Calculated properties

Within r2SCAN, without spin-orbit coupling, at 300 K, Al2 Ba3 P4 (Pnma) is found to have a density-of-states mass of the electrons of 1.03 mₑ and a density-of-states mass of the holes of 1.96 mₑ.
In1 S3 Sc1 (Cmc21) was studied in DFT (r2SCAN), where its density-of-states mass of the electrons equals 2.37 mₑ, its density-of-states mass of the holes equals 1.45 mₑ, its electrons' least distance to the next band, among the states near their edge equals 0.00 eV, its electron mass in the lightest direction equals 0.71 mₑ, its electron mass in the heaviest direction equals 7.72 mₑ and its distance from the electrons' edge to the other spin's equals 0.00 eV.
Within DFT (r2SCAN), K3VSe4 (I-42m) is found to have a density-of-states mass of the electrons of 3.44 mₑ, a density-of-states mass of the holes of 22.30 mₑ, an electrons' least distance to the next band, among the states near their edge of 0.01 eV, an electron mass in the lightest direction of 2.32 mₑ, an electron mass in the heaviest direction of 6.50 mₑ and a distance from the electrons' edge to the other spin's of 0.00 eV.
PbB4O7 (Pmn21) was studied in a calculation of effective masses (r2SCAN on HSE06's structure, without spin-orbit coupling), where its density-of-states mass of the electrons equals 0.64 mₑ, its density-of-states mass of the holes equals 2.10 mₑ, its mean hole mass equals 2.02 mₑ, its electrons' least distance to the next band, among the states near their edge equals 0.81 eV, its electron mass in the lightest direction equals 0.64 mₑ and its electron mass in the heaviest direction equals 0.69 mₑ.
B1 Nb1 O4 (I41/amd) was studied in r2SCAN+rVV10, where its density-of-states mass of the electrons equals 8.93 mₑ, its density-of-states mass of the holes equals 3.27 mₑ, its electrons' least distance to the next band, among the states near their edge equals 0.56 eV, its electron mass in the lightest direction equals 4.65 mₑ, its electron mass in the heaviest direction equals 5.44 mₑ and its distance from the electrons' edge to the other spin's equals 0.00 eV.
B1 N1 (P63/mmc) was studied in r2SCAN+rVV10, without spin-orbit coupling, at 300 K, where its density-of-states mass of the electrons equals 1.60 mₑ and its density-of-states mass of the holes equals 1.47 mₑ.
C2 Hg1 N2 S2 (C2/m) was studied in DFT (r2SCAN), where its density-of-states mass of the electrons equals 1.38 mₑ, its density-of-states mass of the holes equals 1.85 mₑ, its electrons' least distance to the next band, among the states near their edge equals 1.78 eV, its electron mass in the lightest direction equals 0.41 mₑ, its electron mass in the heaviest direction equals 2.84 mₑ and its distance from the electrons' edge to the other spin's equals 0.00 eV.
Ga1 O3 Si1 (C2/c) was studied in r2SCAN+rVV10, where its density-of-states mass of the electrons equals 3.08 mₑ, its density-of-states mass of the holes equals 5.41 mₑ, its electrons' least distance to the next band, among the states near their edge equals 0.63 eV, its electron mass in the lightest direction equals 1.39 mₑ, its electron mass in the heaviest direction equals 4.91 mₑ and its distance from the electrons' edge to the other spin's equals 0.00 eV.
Within r2SCAN+rVV10, Li2 O5 Si1 Ti1 (P4/nmm) is found to have a density-of-states mass of the electrons of 4.65 mₑ, a density-of-states mass of the holes of 1.64 mₑ, an electrons' least distance to the next band, among the states near their edge of 0.00 eV, an electron mass in the lightest direction of 2.23 mₑ, an electron mass in the heaviest direction of 7.91 mₑ and a distance from the electrons' edge to the other spin's of 0.00 eV.
Within r2SCAN+rVV10, Mg2ZnO3 (P-3m1) is found to have a density-of-states mass of the electrons of 0.34 mₑ, a density-of-states mass of the holes of 4.45 mₑ, an electrons' least distance to the next band, among the states near their edge of 3.23 eV, an electron mass in the lightest direction of 0.34 mₑ, an electron mass in the heaviest direction of 0.35 mₑ and a distance from the electrons' edge to the other spin's of 0.00 eV.
O6 Si2 Sn1 (C2/c) was studied in r2SCAN+rVV10, where its density-of-states mass of the electrons equals 0.49 mₑ, its density-of-states mass of the holes equals 7.56 mₑ, its electrons' least distance to the next band, among the states near their edge equals 2.12 eV, its electron mass in the lightest direction equals 0.44 mₑ, its electron mass in the heaviest direction equals 0.57 mₑ and its distance from the electrons' edge to the other spin's equals 0.00 eV.
cubic SrSnO3 (Pm-3m) was studied in r2SCAN+rVV10, where its density-of-states mass of the electrons equals 0.23 mₑ, its density-of-states mass of the holes equals 5.35 mₑ, its electrons' least distance to the next band, among the states near their edge equals 3.45 eV, its electron mass in the lightest direction equals 0.24 mₑ, its electron mass in the heaviest direction equals 0.24 mₑ and its distance from the electrons' edge to the other spin's equals 0.00 eV.